Simulation summary

- tetragonal Zn4CsP3 (P4/mmm): r2SCAN+rVV10 calculated direct band gap 0.38 eV
- rhombohedral Ir2NiCoFe4 (R-3m): r2SCAN formation energy -0.12 eV/atom
- rhombohedral HfScAcBaO6 (R3): HSE06 formation energy -3.53 eV/atom
- hexagonal YHSe (P-6m2): r2SCAN calculated density 5.61 g cm⁻³, decomposition energy ΔEd (compound minus competing phases) -89 meV per atom, crystal binding energy relative to isolated atoms 4.66 eV/atom
- Eu5Au11In4 (I4): PBE magnetization M 0.35 μB/atom
- tetragonal CrLaSb2 (P4/nmm): PBE calculated E_gap 0.00 eV
- tetragonal PtNiNb (P4_2nm), no spin: r2SCAN calculated density 13.09 g cm⁻³, crystal binding energy relative to isolated atoms 6.10 eV/atom, electronic DOS g(EF) 0.49 per eV per atom
- orthorhombic AlPtLa (Pnma): PBEsol mean atomic volume 21.1 Å^3/atom
- hexagonal Ga2Mn6MgGe4 (P6/mmm): r2SCAN formation energy -0.14 eV/atom
- monoclinic WRuNaO6 (P2_1/m): r2SCAN+rVV10 calculated density 6.35 g cm⁻³, decomposition energy ΔEd (compound minus competing phases) 18 meV per atom, crystal binding energy relative to isolated atoms 5.54 eV/atom
- tetragonal TlLiTe (P4/nmm): r2SCAN+rVV10 mean atomic volume 28.1 Å^3/atom
- WNBr3 (Pmc21): r2SCAN+rVV10 calculated density 4.99 g cm⁻³, crystal binding energy relative to isolated atoms 4.07 eV/atom
- monoclinic YTlCl4 (P2/c): r2SCAN+rVV10 calculated density 3.97 g cm⁻³, crystal binding energy relative to isolated atoms 4.18 eV/atom
- tetragonal CoPbCl4 (I-42d): r2SCAN+U+rVV10 formation energy -1.16 eV/atom
- cubic osmium dioxide (Fm-3m): r2SCAN calculated density 13.10 g cm⁻³, decomposition energy ΔEd (compound minus competing phases) 154 meV per atom, crystal binding energy relative to isolated atoms 5.49 eV/atom [observed: OsO2 (P42/mnm): cohesive energy = 5.47 eV per atom (heats of formation); OsO2 (rutile, P42/mnm): density = 11.4 g/cm³]
- hexagonal NiY6Te2 (P-62m): PBE magnetization M 0.12 μB/atom